Calculated properties

Ac2BaBeS5 [I4/mcm]; r2SCAN; electrons per atom (filled shells, Ba 5p) 6.0; band centre from the valence band top (filled shells, Ba 5p) -12.20 eV; electrons per atom (filled shells, Ac 6d) 1.8; electrons per atom (filled shells, Ac 5f) 0.5; band centre from the valence band top (filled shells, Ac 5f) -2.59 eV; electrons per atom (filled shells, S 3p) 4.8
FePdP6 [C2/m]; r2SCAN; electrons per atom (filled shells, Fe 3d) 7.1; band centre from the Fermi level (filled shells, Fe 3d) -2.28 eV; electrons per atom (filled shells, Pd 4d) 8.9; band centre from the Fermi level (filled shells, Pd 4d) -5.24 eV; electrons per atom (filled shells, P 3p) 3.4; band centre from the Fermi level (filled shells, P 3p) -4.75 eV
Au6Pd5Rh [Immm]; r2SCAN; electrons per atom (filled shells, Rh 4d) 8.3; band centre from the Fermi level (filled shells, Rh 4d) -1.92 eV; electrons per atom (filled shells, Pd 4d) 9.4; band centre from the Fermi level (filled shells, Pd 4d) -2.12 eV; electrons per atom (filled shells, Au 5d) 9.7; band centre from the Fermi level (filled shells, Au 5d) -4.13 eV
Pd4Pt3Zr [Immm]; r2SCAN; electrons per atom (filled shells, Zr 4d) 2.8; band centre from the Fermi level (filled shells, Zr 4d) -3.58 eV; electrons per atom (filled shells, Pd 4d) 9.3; band centre from the Fermi level (filled shells, Pd 4d) -2.64 eV; electrons per atom (filled shells, Pt 5d) 9.0; band centre from the Fermi level (filled shells, Pt 5d) -3.33 eV
Eu3InO6 [Cmc21]; r2SCAN; electrons per atom (filled shells, Eu 5d) 1.2; band centre from the valence band top (filled shells, Eu 5d) -2.89 eV; electrons per atom (filled shells, Eu 4f) 6.2; band centre from the valence band top (filled shells, Eu 4f) -1.06 eV; electrons per atom (filled shells, In 5s) 0.6; band centre from the valence band top (filled shells, In 5s) -5.24 eV
BLaRh3 [Pm-3m]; r2SCAN; electrons per atom (filled shells, La 5d) 2.1; band centre from the Fermi level (filled shells, La 5d) -2.67 eV; electrons per atom (filled shells, La 4f) 0.3; band centre from the Fermi level (filled shells, La 4f) -1.93 eV; electrons per atom (filled shells, Rh 4d) 8.2; band centre from the Fermi level (filled shells, Rh 4d) -2.36 eV
LaSc5Ru4 [P4/mmm]; r2SCAN; electrons per atom (filled shells, Ru 4d) 7.6; band centre from the Fermi level (filled shells, Ru 4d) -1.79 eV
Rb2NaAsO4 [P21/m]; r2SCAN; electrons per atom (filled shells, O 2p) 5.1; band centre from the valence band top (filled shells, O 2p) -1.47 eV
C7H3ClN4 [P21/c]; r²SCAN+rVV10; electrons per atom (filled shells, Cl 3p) 5.0; band centre from the valence band top (filled shells, Cl 3p) -3.79 eV
LiRuCl6 [C2/m]; r²SCAN+rVV10; electrons per atom (filled shells, Ru 4d) 6.1; band centre from the valence band top (filled shells, Ru 4d) -3.80 eV; electrons per atom (filled shells, Cl 3p) 5.3; band centre from the valence band top (filled shells, Cl 3p) -1.91 eV
Ga3GeRh2Sc2 [Cm]; r2SCAN; electrons per atom (filled shells, Sc 3d) 1.8; band centre from the Fermi level (filled shells, Sc 3d) -2.07 eV; electrons per atom (filled shells, Rh 4d) 8.4; band centre from the Fermi level (filled shells, Rh 4d) -2.73 eV; electrons per atom (filled shells, Ga 4s) 1.1; band centre from the Fermi level (filled shells, Ga 4s) -6.91 eV
Fe4Ge4Sc3 [Immm]; r2SCAN; electrons per atom (filled shells, Sc 3d) 1.9; band centre from the Fermi level (filled shells, Sc 3d) -2.13 eV; electrons per atom (filled shells, Fe 3d) 6.8; band centre from the Fermi level (filled shells, Fe 3d) -2.67 eV; electrons per atom (filled shells, Ge 4s) 1.4; band centre from the Fermi level (filled shells, Ge 4s) -9.31 eV
AlMoZr2 [P4/mmm]; r2SCAN; electrons per atom (filled shells, Zr 4d) 3.1; band centre from the Fermi level (filled shells, Zr 4d) -1.72 eV; electrons per atom (filled shells, Mo 4d) 5.4; band centre from the Fermi level (filled shells, Mo 4d) -1.49 eV; electrons per atom (filled shells, Al 3p) 2.3; band centre from the Fermi level (filled shells, Al 3p) -2.20 eV
La3Cu3Au2 [Cmcm]; r2SCAN; electrons per atom (filled shells, Au 5d) 9.6; band centre from the Fermi level (filled shells, Au 5d) -5.26 eV
Pb2Bi2Se2S3 [P-3m1]; r²SCAN+rVV10; electrons per atom (filled shells, Se 4p) 4.4; band centre from the valence band top (filled shells, Se 4p) -2.44 eV; electrons per atom (filled shells, S 3p) 4.7; band centre from the valence band top (filled shells, S 3p) -2.67 eV
CuFe2O12P3 [C2/c]; r²SCAN+U; electrons per atom (filled shells, Cu 3d) 9.1; band centre from the Fermi level (filled shells, Cu 3d) -3.54 eV; electrons per atom (filled shells, Fe 3d) 5.6; band centre from the Fermi level (filled shells, Fe 3d) -5.80 eV; electrons per atom (filled shells, P 3p) 1.0; band centre from the Fermi level (filled shells, P 3p) -5.14 eV
C7H4ONBr [P21]; r²SCAN+rVV10; electrons per atom (filled shells, N 2p) 3.3; band centre from the valence band top (filled shells, N 2p) -3.48 eV; electrons per atom (filled shells, Br 4p) 5.0; band centre from the valence band top (filled shells, Br 4p) -2.44 eV
NdRbTe2 [R-3m]; r²SCAN+rVV10; electrons per atom (filled shells, Rb 4p) 6.0; band centre from the valence band top (filled shells, Rb 4p) -11.00 eV; electrons per atom (filled shells, Nd 5d) 1.8; electrons per atom (filled shells, Te 5s) 1.7; band centre from the valence band top (filled shells, Te 5s) -9.86 eV; electrons per atom (filled shells, Te 5p) 4.8
HfSbZr [Pnma]; r2SCAN; electrons per atom (filled shells, Sb 5p) 3.6; band centre from the Fermi level (filled shells, Sb 5p) -3.77 eV
Ca2Rh4GeAs3 [P-4m2]; r2SCAN; electrons per atom (filled shells, Rh 4d) 8.4; band centre from the Fermi level (filled shells, Rh 4d) -2.98 eV; electrons per atom (filled shells, Ge 4s) 1.5; band centre from the Fermi level (filled shells, Ge 4s) -9.22 eV; electrons per atom (filled shells, Ge 4p) 2.9; band centre from the Fermi level (filled shells, Ge 4p) -3.74 eV
Al2CeLaO6 [R32]; r²SCAN+U; electrons per atom (filled shells, La 5d) 1.1; band centre from the valence band top (filled shells, La 5d) -4.76 eV; electrons per atom (filled shells, La 4f) 0.2; band centre from the valence band top (filled shells, La 4f) -3.79 eV; electrons per atom (filled shells, Ce 5d) 1.1; band centre from the valence band top (filled shells, Ce 5d) -4.75 eV
K3NpPb2Te6 [C2/m]; r²SCAN+rVV10; electrons per atom (filled shells, K 3p) 6.0; band centre from the Fermi level (filled shells, K 3p) -13.67 eV; electrons per atom (filled shells, Pb 6s) 1.9; band centre from the Fermi level (filled shells, Pb 6s) -7.15 eV; electrons per atom (filled shells, Pb 6p) 1.8; electrons per atom (filled shells, Np 6d) 2.4
C18H34MgN4O14 [P-1]; r²SCAN+rVV10; electrons per atom (filled shells, O 2p) 4.9; band centre from the valence band top (filled shells, O 2p) -3.81 eV
AgCl2F2Rb2 [I4/mmm]; r2SCAN; electrons per atom (filled shells, Rb 4p) 6.0; band centre from the Fermi level (filled shells, Rb 4p) -9.05 eV; electrons per atom (filled shells, Ag 4d) 9.4; band centre from the Fermi level (filled shells, Ag 4d) -2.94 eV; electrons per atom (filled shells, Cl 3p) 5.6; band centre from the Fermi level (filled shells, Cl 3p) -1.91 eV